Ge2Sc2Te5 (P-3m1), -1.2% biaxial strain in the (0001) plane | HSEsol | calculated band gap 1.0 eV